DFT results

- Li2TaNbN4 in C2/m: MACE-MPA-0 (machine-learned potential) lowest zone-centre optic mode frequency (negative when imaginary) -135.7 cm⁻¹
- In3GaAlP5 in Imm2: SevenNet-0 (machine-learned potential) lowest zone-centre optic mode frequency (negative when imaginary) 53.75 cm⁻¹
- TiVSi4 in Amm2: PET-OMat-S (machine-learned potential) lowest zone-centre optic mode frequency (negative when imaginary) 174.5 cm⁻¹
- BiSbSe3 in R3m: PBEsol+D3 lowest zone-centre optic mode frequency (negative when imaginary) 54.19 cm⁻¹
- ordered Si1.5Ge0.5C in I-4m2: MACE-MPA-0 (machine-learned potential) (remark: doubtful: it relaxed to a cell whose proportions differ from the given one's by over 8%) lowest zone-centre optic mode frequency (negative when imaginary) 140.8 cm⁻¹
- CoNi2Cu in Pmm2: PBEsol lowest zone-centre optic mode frequency (negative when imaginary) 138.0 cm⁻¹
- ordered Ta0.5Nb0.5Al3 in C2/m: MACE-MPA-0 (machine-learned potential) lowest zone-centre optic mode frequency (negative when imaginary) 149.2 cm⁻¹
- RuIrZnSn in P4mm: PET-MAD-S 1.6 (machine-learned potential) lowest zone-centre optic mode frequency (negative when imaginary) 101.8 cm⁻¹